Computed values

| formula | case | theory | remark | result |
|---|---|---|---|---|
| orthorhombic ScSi(010)/hexagonal WS2(0001) contact | - | r2SCAN+rVV10 with HSE06 band edges | this method failed a lab check: a barrier's change between two metals on one substrate | E_c − E_F at the interface 0.39 eV; E_F − E_v at the interface 1.12 eV |
| rhombohedral Al2O3(01-12)/rhombohedral MgCN2(01-12) heterostructure | - | r2SCAN+rVV10 with HSE06 band edges | - | valence band discontinuity ΔE_v (positive if higher in the film) -1.09 eV; conduction band discontinuity ΔE_c (positive if higher in the film) 2.08 eV |
| TaGe2 contact to GaN(10-10) | - | r2SCAN with HSE06 band edges | this method failed its lab check | E_c − E_F at the interface 0.85 eV; E_F − E_v at the interface 2.30 eV |
| TiC on SiGe(001) | - | r²SCAN | - | specific interfacial energy 1.20 J/m² |
| YRh5 contact to InP(110) | - | r2SCAN with HSE06 band edges | this method failed its lab check | E_c − E_F at the interface 0.34 eV; E_F − E_v at the interface 0.99 eV |
| cubic InSb(100)/tetragonal SrHCl(001) heterostructure | - | r2SCAN+rVV10 with HSE06 band edges | - | valence band discontinuity ΔE_v (positive if higher in the film) 2.70 eV; conduction band discontinuity ΔE_c (positive if higher in the film) -2.25 eV |
| Y contact to AlGaN2(0001) | - | r2SCAN with HSE06 band edges | this method failed its lab check | E_c − E_F at the interface 1.02 eV; E_F − E_v at the interface 3.16 eV |
| P-31m BaSb2O6(11-20) on Fm-3m LiI(100) | - | r2SCAN+rVV10 | - | work of separation 0.64 J/m²; closest atomic contact across the interface 1.87 angstrom; dipole potential step across the interface -0.65 eV |
| Pt(111) on Al2O3(01−12) (corundum type) | - | r2SCAN+rVV10 with HSE06 band edges | - | E_c − E_F at the interface 4.66 eV |
| crystalline W3HfN4–amorphous HfSiO4 interface, with 7 O/nm² at the interface | - | r²SCAN | a learned potential made the glass; this method failed its lab check | effective metal work function 5.275 eV |
| amorphous Zn0.8Sr0.2O1 on GaN | - | r2SCAN with hybrid band edges | a learned potential made the glass; this method failed a lab check: barrier for electrons | conduction band discontinuity ΔE_c (positive if higher in the insulator) -0.21 eV |
| Nb3Pt contact to 3C-SiC(110) | - | r²SCAN | - | specific interfacial energy 1.90 J/m² |
| fluorine interstitial at the ScSi(010)/Si(001) interface | 1.69×10¹⁴ per cm² | HSE06 | an idealized interface; the same calculation in r2SCAN failed its lab check | E(interstitial in Si interior) − E(main interface site) 2.17 eV; energy at an interstitial site in the interface with respect to the main interfacial site 0.00 eV; ΔE (main interface site → interstitial site in bulk ScSi) -0.07 eV |
| β-(InxGa1−x)2O3 (x = 0.25)/β-Al0.25In0.5Ga1.25O3 heterojunction, pseudomorphic on β-Al0.25In0.5Ga1.25O3(−201) | - | a dielectric-dependent hybrid + spin-orbit coupling | this method failed a lab check: barrier for holes | valence band discontinuity ΔE_v (positive if higher in the first layer) -0.056 eV |
| orthorhombic YCuS2(100)/tetragonal CuPN2(110) heterostructure | - | r2SCAN+rVV10 with HSE06 band edges | - | valence band discontinuity ΔE_v (positive if higher in the film) 0.53 eV; conduction band discontinuity ΔE_c (positive if higher in the film) -0.11 eV |
| cubic LaTe(100) on top of rhombohedral LaAlO3(11-20) | - | r2SCAN+rVV10 | this method failed a lab check: work of separation | work of separation 1.08 J/m² |